| Compound | Space group | Case | Functional | Remark | Result | measured |
|---|---|---|---|---|---|---|
| BaZn<sub>2</sub>GaSn | Fmm2 | - | DFT (r2SCAN) | - | mean atomic volume 24 Å^3/atom | - |
| hafnium triselenide (HfSe<sub>3</sub>) | P2<sub>1</sub>/m | -0.75% uniaxial strain along [010] | rVV10 | doubtful: the smearing may have much effect on the result; without LO-TO splitting | maximum zone-center phonon frequency (no LO-TO splitting) 258 cm^-1 | unstrained HfSe3 (type B, P21/m): highest zone-centre phonon = 296 cm⁻¹ (Ag diatomic stretching mode, Raman scattering) |
| BeCdSe<sub>2</sub> | Cm | -2.25% biaxial strain in the (010) plane | DFT (r2SCAN) | - | lattice constant a 12.77 Å; b-axis lattice constant 3.991 Å; lattice constant c 6.900 Å; ρ 5.337 g/cm3; ⟨d<sub>NN</sub>⟩ 2.315 Å; shortest Cd–X distance (X in the first shell) 2.602 Å | - |
| In<sub>5</sub>GaN<sub>6</sub> | P31m | - | DFT (r2SCAN) | doubtful: two programs disagree under PBEsol | formation enthalpy -0.2 eV atom⁻¹ | - |
| MnGaSi | I4/mmm | - | SevenNet-0 (machine-learned potential) | - | C<sub>44</sub> 49.14 GPa; Poisson's ratio (Voigt–Reuss–Hill average) 0.365; polycrystalline longitudinal sound velocity 6.086 km/s; transverse wave speed c<sub>T</sub> in a polycrystalline solid 2.804 km/s; θ<sub>D</sub> from the mean sound velocity 394.0 K | - |
| Be<sub>2</sub>Au | Fd-3m | - | HISS+SOC | - | density of electronic states g(E) within roughly 0.2 eV on either side of the Fermi level 0.106 states/eV per atom | - |
| IrCu3 | Pmm2 | - | AM05 | - | mean atomic volume 12 Å^3/atom | - |
| magnesium iron hexahydride (Mg<sub>2</sub>FeH<sub>6</sub>) | Fm-3m | at 20 GPa | LDA (VWN) | doubtful | hole eff. mass (directional harmonic avg.) 7.398 m0 | - |